Crystal; Space group; Case; Theory; Remark; Result
silicon carbide; F-43m; Si-site Pb at the (111) ISF, in the q = 0 charge state; r²SCAN (VASP); -; relaxation volume far from the fault 12.4 Å³
2×2 adatom structure of clean Si(111); -; neutral P atom on Si's site, 1.54 nm² slab cell; RPBE//r²SCAN+rVV10; r2SCAN+rVV10 missed its lab check; "segregation energy from the sixth atomic layer to an adatom's place (negative if favourable) -0.25 eV; segregation energy from the sixth atomic layer to the top atomic layer (a site that bears an adatom) (negative if favourable) -0.37 eV; segregation energy from the sixth atomic layer to the top atomic layer (a threefold site) (negative if favourable) -1.18 eV; segregation energy from the sixth atomic layer to the second atomic layer, negative if favourable -0.43 eV; E(layer 3) − E(layer 6) -0.35 eV"
rock salt Al0.67Sc0.33N with Ti on 4.17% of the cation sites and C on 4.17% of the anion sites; -; stress-free, one quasi-random Al30Sc16Ti2C2N46 cell; HSE06 on r²SCAN+rVV10 geometries; not checked against measurements; "E_VBM − E_VBM(wurtzite), aligned at the anions 0.73 eV; ΔEc relative to wurtzite (anion-aligned) -1.13 eV"
gas-phase reaction Pt(PMe3)2 → Pt(PMe3) + PMe3; -; -; r²SCAN-D4//PBE0-D3(BJ); not checked against measurements; enthalpy of bond dissociation at 298 K 220.3 kJ mol⁻¹